HISS predicts that C replacing O, plus added H, near the interface of an amorphous Al2O3 layer on amorphous InGa3Zn2O8 (1.0 Å into the amorphous InGa3Zn2O8 from interface 1) (remark: one site in one model; a metastable level in HSE06; the glass itself may hold the carrier; the passivant doesn't stay bonded at the defect; includes a wider rearrangement of the stack; its depth differs with its charge; the same calculation in HSE06 missed its lab check) has a (+2/+1) charge transition level above the a-InGa3Zn2O8 VBM of 3.53 eV.

TASK predicts that Hf-site Zn near the a-HfO2/a-InGa3Zn2O8 interface (1.0 Å into the amorphous HfO2 from interface 1, at a site bonded to 5 O) (remark: one site in one model; a metastable level in HSE06; involves a charge at which the stack's own anions bond to each other; the same calculation in HSE06 missed its lab check) has a (0/-1) charge transition level above the a-InGa3Zn2O8 VBM of 1.43 eV.